Calculated properties

Formula; System; Theory; Remark; Result
an N vacancy with added H near the interface of Si3N4 on Si(001); 3.7 Å into the amorphous Si3N4 from interface 1; HSE06; "one site in one model; a metastable level; the passivant doesn't stay bonded at the defect; its depth differs with its charge; this method missed its lab check"; transition level above valence band of Si (+2/+1) 0.33 eV
antipolar orthorhombic (Pbca) ZrO2 with La on 12.5% of the cation sites and W on 6.25% of the cation sites; stress-free, one quasi-random Zr26La4W2O64 cell; LDA; not checked against measurements; "shortest edge of the pseudocubic cell 5.064 Å; middle edge of the pseudocubic cell 5.100 Å; longest edge of the pseudocubic cell 5.262 Å"